Calculated properties

Calculations on NbSiAs [P4/nmm] with MACE-MPA-0 (machine-learned potential) yield a formation enthalpy of -0.61 eV atom⁻¹. With GGA-PBEsol, we obtain for PbFCl-type CaFCl a formation enthalpy of -3.23 eV atom⁻¹. Calculations on Y₃Sc₄N₇ [R3̄m] (R-3m order with 29% unlike pairs) with GGA-PBEsol yield a formation enthalpy of -1.92 eV atom⁻¹. With r²SCAN, we obtain for NbBiO₅ [Cc] (remark: doubtful: it includes the strain energy of another functional's geometry) a formation enthalpy of -1.86 eV atom⁻¹. With SevenNet-l3i5 (machine-learned potential), we obtain for LuGaAl₂O₆ [R3] a formation enthalpy of -2.83 eV atom⁻¹. Calculations on In₃Al₃As₃Bi₂Sb [Cm] with MS2 (remark: doubtful: it includes the strain energy of another functional's geometry) yield a formation enthalpy of -0.11 eV atom⁻¹. With PET-MAD-S 1.6 (machine-learned potential), we obtain for SnMoS₄ [Imma] a formation enthalpy of -0.58 eV atom⁻¹. With LDA, we obtain for Ge₂BiSbSe₅ [R3m] a formation enthalpy of -0.22 eV atom⁻¹.